Q: What does LAK on r²SCAN geometries give for an O atom (bonded to 2 Ga and 1 Zn; 3.61 Å from the defect) at an O vacancy (charge 0; the missing O was bonded to 1 Ga and 2 Zn; nearest metals Ga at 1.6 Å, Zn at 1.7 Å, Zn at 2.1 Å, Zn at 2.9 Å and Ga at 3.0 Å) in amorphous InGaZnO4 of low density (5.24 g/cm³) (remark: such values missed their lab check; a learned potential made the glass; includes a lasting rearrangement of the glass)?
A: The quadrupole coupling C_Q of ¹⁷O is -3.78 MHz.